Calculations on Ga5CuPtBa (#44) with r2SCAN meta-GGA yield a shear elastic modulus of 38.8 GPa, a modulus of elasticity of 98.2 GPa, a Poisson ratio (ν) of 0.27, a crystal density of 8.01 g/cm3, a bulk modulus (K) of 69.0 GPa and an elastic anisotropy (universal index) of 0.29.
With r2SCAN meta-GGA, we obtain for monoclinic InVO4 (C2/m) a C44 of 22.1 GPa, a C55 of 29.7 GPa, a C66 of 77.0 GPa, a C15 of -0.8 GPa, a C25 of -0.1 GPa and a C35 of -12.0 GPa.
Calculations on SnFeMgLaO6 (#7) with HSE06 hybrid DFT yield a calculated bandgap of 3.8 eV.
Calculations on Ti6CON (#102) with r2SCAN meta-GGA yield an ε_2 at 3 eV excluding the intraband (Drude) term of 14 and an ε_2 at 5 eV excluding the intraband (Drude) term of 8.4.